Within DFT-r2SCAN, an In atom (bonded to 7 O; 2.75 Å from the defect) at interstitial H (charge +1; as a hydroxyl; nearest metals Zn at 2.2 Å, Zn at 2.4 Å, Zn at 2.7 Å, In at 2.7 Å and In at 2.9 Å) in amorphous InGaZnO4 (remark: not checked against measurements; a learned potential made the glass; without the cell's charged background, about 0.2 eV higher per unit of positive charge; with the core hole its sign may differ) is found to have an initial-state contribution to the In 1s binding energy shift from the average over In atoms in the defect-free film of 0.16 eV and an initial-state contribution to the In 1s binding energy shift, referenced to the same atom with no defect present of 0.14 eV.